DFT results

compound; case; theory; remark; core-level C 1s binding-energy shift (relative to C bonded to 3 H and O in gaseous SiPh(OMe)3, 1.42 Å from its heavy neighbour) [eV]
SiO2 (amorphous, dried, strained and exposed Si, free OH: 1.4/nm²); "C atom (bonded to 3 H and O; C-O 1.48 Å) of intact adsorbed SiPh(OMe)3, at a coverage of 0.69/nm²"; HSE06 ΔSCF on r²SCAN+rVV10 geometries; "not checked against measurements; one small patch, and a learned potential made the glass; the surface is metastable, as it has a lower form; at best metastable, as a reacted form is lower"; 0.86